First-principles data

Compound & System & Method & Remark & Result \\
\hline
amorphous indium zinc oxide with an atomic In:Zn ratio of 1:2 & Zn atom (bonded to 4 O at 1.90 to 2.08 Å), undefected host, quenched structure no. 7 & r2SCAN & such values missed their lab check; a learned potential made the glass & quadrupole coupling C_Q of ⁶⁷Zn 38.7 MHz; field-gradient asymmetry η 0.13 \\
amorphous oxide with a metal composition of In:Ga:Zn = 3:2:1 & Zn atom (bonded to 4 O; to 5 O without the defect; 2.44 Å from the defect) at an O vacancy (charge +2; the missing O was bonded to 1 In, 2 Ga and 1 Zn; nearest metals In at 2.3 Å, Zn at 2.4 Å, Ga at 2.6 Å, Ga at 2.7 Å and Ga at 3.1 Å) & r2SCAN & such values missed their lab check; a learned potential made the glass & quadrupole coupling C_Q of ⁶⁷Zn -22.9 MHz; field-gradient asymmetry η 0.75 \\
amorphous In-Ga-Zn oxide (In:Ga:Zn = 2:1:3) & Zn atom (bonded to 4 O; 2.73 Å from the defect) at interstitial H (charge -1; as H on metal; nearest metals Ga at 1.6 Å, In at 1.9 Å, Zn at 2.7 Å, Zn at 3.0 Å and Ga at 3.2 Å) & LAK on r²SCAN geometries & such values missed their lab check; a learned potential made the glass; usually not the lowest form at this charge & quadrupole coupling C_Q of ⁶⁷Zn -11.6 MHz \\
a-InGaZnO4 & Zn atom (bonded to 4 O; 3.24 Å from the defect) at an O vacancy with one H 3.4 Å away (charge -1; as H on metal; the missing O was bonded to 3 In and 1 Ga; the metals nearest to the vacant site are Ga at 1.5 Å, Zn at 1.9 Å, Ga at 2.2 Å, Zn at 3.2 Å and Ga at 3.3 Å) & HSE06 on r²SCAN geometries & such values missed their lab check; a learned potential made the glass; metals trap two of the electrons, and in HSE06 such forms are almost never as stable as charge +1 & quadrupole coupling C_Q of ⁶⁷Zn 31.1 MHz \\